Calculated properties

At the HSE06 level, KCuTe (P6$_3$/mmc, No. 194) shows a theoretical VBM–CBM gap of 1.65 eV.